Simulation summary

Task: estimate the LDA result for TiVO4 (space group Cmmm) (-2.4% biaxial strain in the (100) plane).
Answer: total magnetic moment per atom 0.16 μB per atom

Task: estimate the r²SCAN+rVV10 result for Se2Zr (space group #225).
Answer: Fermi-surface average of vF 3.297 10⁵ m/s, single-crystal elastic constant C11 181.1 GPa, single-crystal elastic constant C12 49.27 GPa and single-crystal elastic constant C44 -4.82 GPa

Q: What does SevenNet-l3i5 (machine-learned potential) give for O6SnSr2Ti (space group #25)?
A: The volume is 13.2 Å³/atom.

Experimentally, O3W (P21/c) has a smallest direct gap of 3.5 eV (direct optical gap, photoelectrochemical).
Task: estimate the HSE06@PBE result for tetragonal O3W (space group #130).
Answer: calculated lowest direct bandgap 2.637 eV

Q: What does SevenNet-0 (machine-learned potential) give for Bi2TaSbO8 (space group Cm) (+1.5% biaxial strain in the (010) plane)?
A: The energy relative to the unstrained structure is 2.381 meV atom⁻¹ and the direction-averaged in-plane stress σip (positive for tension) is 1.705 GPa.

Q: What does PET-OMat-S (machine-learned potential) give for Bi2O6RuSc (space group #146)?
A: The volume is 13.4 Å³/atom.

Task: estimate the MACE-MPA-0 (machine-learned potential) result for CoGe2Ni3Si2 (space group #6).
Answer: wavenumber of the lowest-lying optical phonon at the Brillouin zone centre (negative if imaginary) 122.8 cm⁻¹

Q: What does r2SCAN give for a 2D sheet of SSeZr (remark: doubtful)?
A: The EA is 5.20 eV.

Q: What does revPBE give for Mn3NZn (space group #221) (remark: not the ground state; doubtful: it includes the strain energy of another functional's geometry)?
A: The ΔHf is -0.27 eV/atom.

Task: estimate the CHGNet 0.3.0 (machine-learned potential) result for IrNbO8Ru2 (space group #44) (at 10 GPa).
Answer: volume 10.9 Å³/atom

Q: What does PBEsol+D3 give for CdHgTe2 (space group P3m1) (-1% uniaxial strain along [11-20])?
A: The volume is 32.6 Å³/atom.

Task: estimate the PBEsol result for monoclinic Ba2BiO6Ta (+1% equibiaxial strain in (001), other strain components zero).
Answer: energy relative to the unstrained structure 2.564 meV atom⁻¹ and direction-averaged in-plane stress σip (positive for tension) 2.781 GPa